We ran HSE06 on interstitial O in scheelite-type YVO4 in I41/a and found that its transition level above valence band (+2/+1) is 0.80 eV, its transition level below conduction band (+2/+1) is 3.60 eV, its transition level above valence band (+1/0) is 1.13 eV, its transition level below conduction band (+1/0) is 3.27 eV, its transition level above valence band (0/-2) is 2.96 eV and its transition level below conduction band (0/-2) is 1.44 eV.

We ran r²SCAN on P on C's site next to interstitial H in C in Fd-3m and found that its transition level above valence band (+1/0) is 1.22 eV.

When a Si dopant on a P site (Si$_{P}$) in wurtzite GaP is calculated with r2SCAN with HSE06 band edges, the transition level above valence band (0/-1) is 0.06 eV and the transition level below conduction band (0/-1) is 2.11 eV. Experimentally, GaP (F-43m) has a defect level above the valence band of 0.203 eV (for Si, acceptor, on P site).

When the (131) surface plane of SrAuSn$_{2}$ in Cmcm, #63 (top layer Au, then Sn) is calculated with r²SCAN, the surface energy is 0.49 J/m².